Computed values

At the ωB97M-V without VV10//ωB97X-D3(BJ) level, gaseous InMe2(dmae) (name: (2-dimethylaminoethoxo)dimethylindium) shows a dipole moment of 4.53 D.
According to PBE0-D3(BJ), gaseous Ru(dmpd)2 (dmpd: 2,4-dimethylpentadienyl) has an electric dipole moment of 1.92 D, a HOMO energy of -5.81 eV, a theoretical ΔE_HOMO-LUMO of 5.53 eV, a zero-point vibrational energy of 848.0 kJ/mol and a standard-state entropy at 298 K of 517 J/(mol K).
According to PBE0-D3(BJ), gaseous TiF4(AsH3) has a dipole moment of 2.89 D, a HOMO level of -8.68 eV, a theoretical E_gap (HOMO-LUMO) of 6.01 eV, a ZPVE of 86.7 kJ/mol, a S° at T = 298 K of 412 J/(mol K) and an ω of the strongest IR band (harmonic) of 785 cm-1.
At the rev-vdW-DF2 level, gaseous AlC7H18NO, the monomer of Al2(dmap)2(Me)4 (from the crystal with space group P21/c, 4 formula units per primitive cell, hypothetical packing copied from the In analogue, an ordered model of a disordered crystal) shows a dipole moment of 4.96 D.
At the ωB97M-V without VV10//ωB97X-D3(BJ) level, gaseous ReCl (name: rhenium monochloride) (remark: a ground state's spin is unsure) shows a dipole moment of 2.57 D.
At the ωB97M-V without VV10//ωB97X-D3(BJ) level, gaseous ScHEt2 (name: diethylhydridoscandium) shows a dipole moment of 2.40 D.
At the PBE0-D3(BJ) level, gaseous RuCp(allyl)(CO) shows a dipole moment of 2.67 D, a HOMO level of -6.33 eV, a theoretical E_gap (HOMO-LUMO) of 5.99 eV, a ZPVE of 434.1 kJ/mol, a S° at T = 298 K of 415 J/(mol K) and an ω of the strongest IR band (harmonic) of 2061 cm-1.
At the ωB97X-D3(BJ) level, gaseous PtH(CH2CHCH2)2(NH2) shows a dipole moment of 2.68 D.
According to ωB97M-V without VV10//ωB97X-D3(BJ), gaseous Rh(hfac) (name: (hexafluoroacetylacetonato)rhodium) (remark: a ground state's spin is unsure) has a dipole moment of 3.69 D.
According to ωB97X-D3(BJ), gaseous IrH2(acac) (acac: acetylacetonate) has a dipole moment of 3.48 D.
At the ωB97M-V without VV10//ωB97X-D3(BJ) level, gaseous IrO4 (name: iridium tetroxide) shows a dipole moment of 0.00 D.
According to PBE0-D3(BJ), gaseous [InI]2 has a dipole moment of 0.01 D, a HOMO level of -6.29 eV, a theoretical E_gap (HOMO-LUMO) of 4.35 eV, a ZPVE of 2.9 kJ/mol, a S° at T = 298 K of 404 J/(mol K) and an ω of the strongest IR band (harmonic) of 118 cm-1.
At the ωB97X-D3(BJ) level, gaseous Nb(SiH2Cl)(CH3)3Cl shows a dipole moment of 0.36 D.
At the scalar-relativistic r²SCAN level, the Ni–Te pair (neutral atoms, isolated) (lowest state identified, negative values mean the tellurium end is negative) shows a μ(R = 2.2 Å) of -3.07 D.
According to scalar-relativistic r²SCAN, the Mg–Sn pair (neutral atoms, isolated) (lowest state identified, negative values mean the tin end is negative) has a μ(R = 0.2 Å) of -1.37 D, a μ(R = 0.25 Å) of -2.22 D, a μ(R = 0.3 Å) of -0.09 D, a μ(R = 0.35 Å) of 0.30 D, a μ(R = 0.4 Å) of 0.26 D and a μ(R = 0.45 Å) of 0.90 D.
At the scalar-relativistic r²SCAN level, the Ga–Os pair (neutral atoms, isolated) (lowest state identified, negative values mean the osmium end is negative) shows a μ(R = 0.35 Å) of 4.40 D, a μ(R = 0.4 Å) of -2.13 D, a μ(R = 0.45 Å) of -1.48 D, a μ(R = 0.5 Å) of -0.06 D, a μ(R = 0.6 Å) of 2.18 D and a μ(R = 0.7 Å) of 1.73 D.
According to ωB97X-D3(BJ), gaseous W(SiF3)F5 has a dipole moment of 1.45 D.
At the PBE0-D3(BJ) level, gaseous [Ca(NH2)2]2 shows a dipole moment of 8.36 D, a HOMO level of -4.55 eV, a theoretical E_gap (HOMO-LUMO) of 3.20 eV, a ZPVE of 255.4 kJ/mol, a S° at T = 298 K of 429 J/(mol K) and an ω of the strongest IR band (harmonic) of 561 cm-1.
At the scalar-relativistic r²SCAN level, the B–Re pair (neutral atoms, isolated) (lowest state identified, negative values mean the rhenium end is negative) shows a μ(R = 0.5 Å) of 1.64 D, a μ(R = 0.6 Å) of 2.14 D, a μ(R = 0.7 Å) of 2.59 D, a μ(R = 0.8 Å) of 2.91 D, a μ(R = 0.9 Å) of -1.18 D and a μ(R = 1 Å) of 1.48 D.
According to PBE0-D3(BJ), gaseous MoH6 has a dipole moment of 1.74 D, a HOMO level of -8.24 eV, a theoretical E_gap (HOMO-LUMO) of 5.92 eV, a ZPVE of 117.4 kJ/mol, a S° at T = 298 K of 243 J/(mol K) and an ω of the strongest IR band (harmonic) of 1939 cm-1.
According to scalar-relativistic r²SCAN, the Mn–Ni pair (neutral atoms, isolated) (lowest state identified, negative values mean the nickel end is negative) has a μ(R = 0.6 Å) of -0.54 D, a μ(R = 0.7 Å) of -2.24 D, a μ(R = 0.8 Å) of -2.49 D, a μ(R = 0.9 Å) of -2.07 D, a μ(R = 1 Å) of -2.40 D and a μ(R = 1.1 Å) of 0.18 D.
At the ωB97X-D3(BJ) level, gaseous Ir(HCOO)F5 shows a dipole moment of 6.29 D.
At the ωB97M-V without VV10//ωB97X-D3(BJ) level, gaseous CrO2(OH)2 (name: dihydroxodioxochromium) shows a dipole moment of 1.76 D.
According to PBE0-D3(BJ), gaseous MoCl5(PH3) has a dipole moment of 3.16 D, a HOMO level of -7.38 eV, a theoretical E_gap (HOMO-LUMO) of 2.59 eV, a ZPVE of 90.3 kJ/mol, a S° at T = 298 K of 481 J/(mol K) and an ω of the strongest IR band (harmonic) of 377 cm-1.